Computed values

formula & symmetry & case & theory & remark & result \\
\hline
single layer Pb2STe of SnS type (upper: Pb and S, lower: Pb and Te) & - & fixed-lattice homogeneous switching & LDA & not checked against measurements & energy barrier ΔE for ferroelectric switching 18.06 meV per 4-atom cell \\
ruthenium & P6_3/mmc & Cl-O complex (off-center substitutional Cl at the Ru site, interstitial O), supercell, N_sites = 96 & RPBE on rescaled r2SCAN geometries & not checked against measurements; may include binding to the vacancy beside Cl; the interaction reaches far, so further shells and periodic images may matter & binding energy Eb in the most energetically favorable arrangement identified (positive values indicate attraction) 1.404 eV \\
copper & Fm-3m & (100) cleavage through a layer of substitutional P on Cu sites, P coverage 3.92 atoms nm⁻² or 1 per 4 primitive 1×1 cells, no net cell charge, cleavage through a 1.79 Å interlayer gap & r2SCAN & not checked against measurements & change in rigid work of separation per P atom relative to the pure crystal -0.83 eV; critical cleavage stress σc for rigid separation 20.2 GPa; relative change in peak traction with respect to the pure crystal -14.2 % \\
zirconia & Pca2_1 & Fe interstitial (Fe(i)) & HSE06 & a lower state may be missing; less sure for a partly filled d or f shell; the host's gap may be too narrow; this method missed its lab check & (+4/+3) thermodynamic transition level above the valence band edge 1.05 eV; (+4/+3) thermodynamic transition level below the conduction band edge 4.48 eV; (+3/+2) thermodynamic transition level above the valence band edge 2.07 eV; (+3/+2) thermodynamic transition level below the conduction band edge 3.46 eV; (+2/+1) thermodynamic transition level above the valence band edge 3.05 eV; (+2/+1) thermodynamic transition level below the conduction band edge 2.48 eV \\
reaction Si3H8* → SiH3SiH2SiH2* + H* on Si-terminated NbSi2(10-12) precovered with 7.8 CH3O per nm² & - & supercell area of 1.53 nm² & rev-vdW-DF2 & this method missed its lab check on clean surfaces' barriers; the barrier may be too high, as the path starts above the reactants' lowest state; the surface itself rearranges; the layer rearranges into a higher form than its reference, and a lower one may exist & energy of the activated complex relative to the reactant in the gas phase 1.52 eV \\
(2×1)-reconstructed Si0.5Ge0.5(100) surface with each dimer atom terminated by one chlorine atom & - & etch step (*Si)2(*SiCl)GeCl + H(g) → (*Si)(*SiCl)GeHCl + *Si• (H• breaking the Ge-Si back bond, from the Ge side), before the step the site Ge has bonds of 2.16 (to Cl) and 2.40, 2.41 and 2.46 Å (to Si), of which the 2.41 Å one breaks, 1.22 nm² slab cell & r2SCAN+rVV10 & one random arrangement of the alloy & μ⊥(products adsorbed) − μ⊥(initial surface) per cell, positive toward the vacuum 0.05 e Å \\
zirconium carbide & Fm-3m & Zn diffusing by the vacancy mechanism, substitutional on the C site, paired with V_C & RPBE on r2SCAN geometries & the same calculation in r2SCAN missed its lab check & extrinsic diffusion activation energy (fixed vacancy concentration) 2.91 eV \\
α-cristobalite SiO2(101) with 4.9 single silanols per nm² & - & band of the bend of OH bonded to Si (mixed with the Si-O stretch of OH bonded to Si; the higher in wavenumber of 2 such; one mode per cell) at the reacting site before the step O-SiH2I* + H2O → O-SiH2(OH)* + HI (earlier: SiH2I2 binds at O-H and loses I as HI), 1.6 nm² cell & r2SCAN+rVV10 & not checked against measurements & infrared intensity per cell for polarization perpendicular to the surface 160 km/mol \\
the reaction Co(iPr-amd)2(g) → Co(s) + HiPr-amd(g) + CH3CH(CH3)NCCH2(g) + CH3CN(g) + 1/2 C2H4(g) + H2(g) & - & HiPr-amd: N,N'-diisopropylacetamidine, iPr-amd: N,N'-diisopropylacetamidinate & r2SCAN+rVV10//rev-vdW-DF2 & this method missed its lab check, putting depositions too far uphill & electronic reaction energy ΔEr 3.07 eV; Gibbs free energy of reaction at 200 °C and 1 bar partial pressure of each gas -0.20 eV; Gibbs free energy of reaction at 300 °C and 1 bar partial pressure of each gas -0.79 eV; Gibbs free energy of reaction at 400 °C and 1 bar partial pressure of each gas -1.37 eV \\
hydroxylated monoclinic HfO2 (-111) with terminal OH, bridging OH and H2O densities of 2.3, 2.3 and 2.3 nm⁻² respectively & - & reaction O-H* + AlMe3 → O-AlMe2* + CH4 (first ligand exchange), 1.31 nm² supercell & transition-state theory on rev-vdW-DF2//r2SCAN+rVV10 & r2SCAN+rVV10 missed its lab check on barriers; other bonds change too & log10 k_ads→TS (k in s⁻¹) at 100 °C 8.8; log10 k_ads→TS (k in s⁻¹) at 200 °C 9.8; log10 k_ads→TS (k in s⁻¹) at 300 °C 10.4; log10 k_ads→TS (k in s⁻¹) at 400 °C 10.9 \\
diamond(111), with one H on each top C atom & - & surface C atom (bonded to 3 C, and to Zn of the adsorbate; level with the adsorbate-free surface's top heavy atom) beside the adsorbed product of the step C-H* + ZnEt2 → C-ZnEt* + C2H6, adsorbate coverage of 1.14 per nm² & PBEsol ΔSCF on r2SCAN+rVV10 geometries & its lab check passed, but had no case like this; the product may have lower forms & C 1s binding energy (referenced to the vacuum level of the adsorbate-free surface, calibrated to one measured line) 287.58 eV; ΔBE(C 1s) vs. the substrate peak -0.80 eV \\
bilayer-stepped 4H-SiC(000-1), otherwise H-saturated & - & reaction BH2* → BH* + H* (decomposition of an adsorbed fragment; the group's H moves to a surface Si atom that is two bonds from its site) at two neighbouring atoms of a step's edge (Si-BH2 and bare Si), 2.62 nm² supercell & HSE06-D3(BJ)//r2SCAN+rVV10 & not checked against measurements & reaction energy (ΔE_rxn) 0.43 eV \\